Computed values

At the transition-state theory on optB88-vdW//r²SCAN+rVV10 level, the reaction Ta(NMe2)5 → TaC8H24N4* + C2H6N* (Ta(NMe2)5 = pentakis(dimethylamido)tantalum) on bare (110) face of molybdenum (1.12 nm² cell, gas at 10 Pa) (remark: r2SCAN+rVV10 missed its lab check on sticking probabilities; the adsorbed molecule has a nearly broken bond; the saddle may be that of another motion; with estimated vibrations) shows a log10 of the net rate per site in s⁻¹, ignoring competing reactions (150 °C) of 3.2, a log10 of the net rate per site in s⁻¹, ignoring competing reactions (250 °C) of 4.0, a log10 of the net rate per site in s⁻¹, ignoring competing reactions (350 °C) of 4.0 and a log10 of the net rate per site in s⁻¹, ignoring competing reactions (450 °C) of 3.6.

At the transition-state theory on r²SCAN+rVV10 level, the reaction O-H* + Hf(NMe2)4 → O-Hf(NMe2)3* + HNMe2 (Hf(NMe2)4 = tetrakis(dimethylamido)hafnium) at a full inhibitor layer of 3-hexyne (bound by hexyne + H* → C6H11*; 2.7 per nm²), less one molecule per cell, on amorphous TiO2 with 4.1 OH per nm² (1.46 nm² cell, gas at 10 Pa) (remark: not checked against measurements; from a constrained structure, not a true saddle; one patch of a glass that a learned potential made; the separated products may be too high; the top may be a constrained point on the way into the layer; with estimated vibrations) shows a log10 of the net rate per site in s⁻¹, ignoring competing reactions (150 °C) of 2.0, a log10 of the net rate per site in s⁻¹, ignoring competing reactions (250 °C) of 1.0 and a log10 of the net rate per site in s⁻¹, ignoring competing reactions (350 °C) of 0.4.

According to transition-state theory on r²SCAN+rVV10, the reaction Mo(NMe2)4 → Mo(NMe2)3* + NMe2* (Mo(NMe2)4 = tetrakis(dimethylamido)molybdenum) at a full inhibitor layer of acetic acid (bound by AcOH → C2H3O2* + ½ H2; 7.4 per nm²) on bare (110) face of tungsten (1.48 nm² cell, gas at 10 Pa) (remark: not checked against measurements; from a constrained structure, not a true saddle; the final products' energy is unknown; the inhibitors move aside, over an unknown barrier; with estimated vibrations) has a log10 of the net rate per site in s⁻¹, ignoring competing reactions (150 °C) of -92.0, a log10 of the net rate per site in s⁻¹, ignoring competing reactions (250 °C) of -75.6 and a log10 of the net rate per site in s⁻¹, ignoring competing reactions (350 °C) of -64.4.

At the transition-state theory on optB88-vdW//r²SCAN+rVV10 level, the reaction Ru(tmm)(CO)3 → Ru(tmm)(CO)2* + CO* (Ru(tmm)(CO)3 = tricarbonyl(trimethylenemethane)ruthenium) at a full inhibitor layer of benzenethiol (bound by PhSH → C6H5* + S* + ½ H2; 1.9 per nm²), less one molecule per cell, on bare Ru(0001) (1.57 nm² cell, gas at 10 Pa) (remark: not checked against measurements; from a constrained structure, not a true saddle; the product can fall back, so it assumes a further step that takes 1 s; with estimated vibrations) shows a log10 of the net rate per site in s⁻¹, ignoring competing reactions (150 °C) of 2.8, a log10 of the net rate per site in s⁻¹, ignoring competing reactions (250 °C) of 2.3 and a log10 of the net rate per site in s⁻¹, ignoring competing reactions (350 °C) of 1.9.

According to transition-state theory on rev-vdW-DF2//r²SCAN+rVV10, the reaction O-H* + MoOF4 → O-MoF4(OH)* on amorphous HfO₂ surface with an OH density of 6.7 nm⁻² (1.19 nm² cell, gas at 10 Pa) (remark: this method missed its lab check on sticking probabilities; a higher saddle may lie on the way; includes a rearrangement of the surface; one patch of a glass that a learned potential made; other bonds change too; the adsorbed molecule has a nearly broken bond; the product can fall back, so it assumes a further step that takes 1 s; the saddle may be that of another motion; with estimated vibrations) has a log10 of the net rate per site in s⁻¹, ignoring competing reactions (150 °C) of -15.1, a log10 of the net rate per site in s⁻¹, ignoring competing reactions (250 °C) of -12.3, a log10 of the net rate per site in s⁻¹, ignoring competing reactions (350 °C) of -10.5 and a log10 of the net rate per site in s⁻¹, ignoring competing reactions (450 °C) of -9.3.

According to transition-state theory on r²SCAN+rVV10, the reaction aniline → NHPh* + H* (by N-H scission) on F-terminated amorphous Al₂O₃ (7.2 F nm⁻²) (1.11 nm² cell, gas at 10 Pa) (remark: this method missed its lab check on sticking probabilities; includes a rearrangement of the surface; one patch of a glass that a learned potential made; the product can fall back, so it assumes a further step that takes 1 s; the slab has a lower form; with estimated vibrations) has a log10 of the net rate per site in s⁻¹, ignoring competing reactions (150 °C) of -18.1, a log10 of the net rate per site in s⁻¹, ignoring competing reactions (250 °C) of -14.7, a log10 of the net rate per site in s⁻¹, ignoring competing reactions (350 °C) of -12.4 and a log10 of the net rate per site in s⁻¹, ignoring competing reactions (450 °C) of -11.6.

At the transition-state theory on ωB97M-V//r²SCAN+rVV10 level, the reaction [C5H9O2]* + Ru(EtCp)2 → EtCp* + [C5H9O2]Ru(EtCp) (Ru(EtCp)2 = bis(ethylcyclopentadienyl)ruthenium) at a full inhibitor layer of pivalic acid (bound by tBuCOOH + OH* → C5H9O2* + H2O; 0.7 per nm²) on methylated amorphous SiO2 (a model of SiOCH), with 2.8 Si-CH3 and 1.4 OH per nm² (1.45 nm² cell, gas at 10 Pa) (remark: not checked against measurements; a higher saddle may lie on the way; from a constrained structure, not a true saddle; one patch of a glass that a learned potential made; the slab may have a lower form; with estimated vibrations) shows a log10 of the net rate per site in s⁻¹, ignoring competing reactions (150 °C) of -43.8, a log10 of the net rate per site in s⁻¹, ignoring competing reactions (250 °C) of -35.7 and a log10 of the net rate per site in s⁻¹, ignoring competing reactions (350 °C) of -30.1.

At the transition-state theory on r²SCAN+rVV10 level, the reaction [C4H9S]* + Zr(NMe2)4 → NMe2* + [C4H9S]Zr(NMe2)3 (Zr(NMe2)4 = tetrakis(dimethylamido)zirconium) at a full inhibitor layer of butanethiol (bound by BuSH → C4H9S* + ½ H2; 5.6 per nm²), less one molecule per cell, on clean (100) surface of TiN (1.78 nm² cell, gas at 10 Pa) (remark: not checked against measurements; a higher saddle may lie on the way; from a constrained structure, not a true saddle; its electronic state is in doubt; other bonds change too; the reference layer relaxed to a lower form; with estimated vibrations) shows a log10 of the net rate per site in s⁻¹, ignoring competing reactions (150 °C) of -36.7, a log10 of the net rate per site in s⁻¹, ignoring competing reactions (250 °C) of -31.2 and a log10 of the net rate per site in s⁻¹, ignoring competing reactions (350 °C) of -27.4.

At the transition-state theory on HSE06-D3(BJ)//r²SCAN+rVV10 level, the reaction [C5H7O2]* + Ru(PhEt)(Et-chd) → [C5H7O2]Ru(PhEt)* + Et-chd (Ru(PhEt)(Et-chd) = (1-ethyl-1,4-cyclohexadiene)(ethylbenzene)ruthenium) at a full inhibitor layer of acetylacetone (enol) (bound by Hacac + NH2* → C5H7O2* + NH3; 3.4 per nm²), less one molecule per cell, on amorphous Si3N4 with 4.3 NH2 and 4.3 NH per nm² (1.16 nm² cell, gas at 10 Pa) (remark: not checked against measurements; its edge-sharing tetrahedra may be unusually reactive; no saddle was found; one patch of a glass that a learned potential made; the products lie above the transition state; the slab has a lower form; with estimated vibrations) shows a log10 of the net rate per site in s⁻¹, ignoring competing reactions (150 °C) of -22.5, a log10 of the net rate per site in s⁻¹, ignoring competing reactions (250 °C) of -17.3 and a log10 of the net rate per site in s⁻¹, ignoring competing reactions (350 °C) of -13.7.

At the transition-state theory on rev-vdW-DF2//r²SCAN+rVV10 level, the reaction Hf(NMe2)4 → C8H23HfN4* + H* (by C-H scission; Hf(NMe2)4 = tetrakis(dimethylamido)hafnium) at a full inhibitor layer of ethanol (bound by EtOH → C2H5O* + ½ H2; 4.7 per nm²), less one molecule per cell, on bare (111) face of copper (1.48 nm² cell, gas at 10 Pa) (remark: not checked against measurements; assumes that the H is carried off; from a constrained structure, not a true saddle; the inhibitors move aside, over an unknown barrier; with estimated vibrations) shows a log10 of the net rate per site in s⁻¹, ignoring competing reactions (150 °C) of -13.0, a log10 of the net rate per site in s⁻¹, ignoring competing reactions (250 °C) of -11.5 and a log10 of the net rate per site in s⁻¹, ignoring competing reactions (350 °C) of -10.5.

At the transition-state theory on rev-vdW-DF2//r²SCAN+rVV10 level, the reaction O-H* + MoCl5 → O-MoCl4* + HCl at a full inhibitor layer of (dimethylamino)trimethylsilane (bound by SiMe3(NMe2) + H* → SiC3H9* + C2H7N; 3.0 per nm²), less one molecule per cell, on hydroxylated monoclinic ZrO2(-111), with 4.5 bridging OH per nm² (1.33 nm² cell, gas at 10 Pa) (remark: not checked against measurements; from a constrained structure, not a true saddle; with estimated vibrations) shows a log10 of the net rate per site in s⁻¹, ignoring competing reactions (250 °C) of 4.1, a log10 of the net rate per site in s⁻¹, ignoring competing reactions (400 °C) of 4.1 and a log10 of the net rate per site in s⁻¹, ignoring competing reactions (550 °C) of 4.0.

According to transition-state theory on rev-vdW-DF2//r²SCAN+rVV10, the reaction AcOH → C2H3O2* + H* (by C-H scission; AcOH = acetic acid) on clean C54-TiSi₂(001) (1.57 nm² cell, gas at 10 Pa) (remark: this method missed its lab check on sticking probabilities; assumes that the H is carried off; includes a rearrangement of the surface; other bonds change too; the slab has a lower form; with estimated vibrations) has a log10 of the net rate per site in s⁻¹, ignoring competing reactions (150 °C) of -4.7, a log10 of the net rate per site in s⁻¹, ignoring competing reactions (250 °C) of -1.3, a log10 of the net rate per site in s⁻¹, ignoring competing reactions (350 °C) of 0.9 and a log10 of the net rate per site in s⁻¹, ignoring competing reactions (450 °C) of 1.2.